First-principles data

The complex formed by aluminum incorporated on the gallium sublattice and an oxygen interstitial in ZnGaInO$_4$ (P2/m) (Ga and Zn ordered in rows, charge +1, spin 1/2, about Cs symmetry, nucleus: In with 6 O at 2.13 to 2.36 Å, 2.36 Å from the atom with the most spin) was studied in PBEsol on HSE06 geometries, where its quadrupole coupling eQVzz/h of ¹¹⁵In equals 197 MHz and its net spin on the atom (in its Voronoi cell) equals -0.001 electrons. Iron incorporated on the indium sublattice in bixbyite In$_2$O$_3$ (charge 0, spin 5/2, on the In site with 6 O at a mean 2.19 Å, about C2 symmetry, nucleus: In with 6 O at 2.13 to 2.24 Å, 3.82 Å from the atom with the most spin, mean of 2 alike) was studied in DD-PBE0 on HSE06 geometries, where its quadrupole coupling eQVzz/h of ¹¹⁵In equals 145 MHz and its net spin on the atom (in its Voronoi cell) equals 0.002 electrons.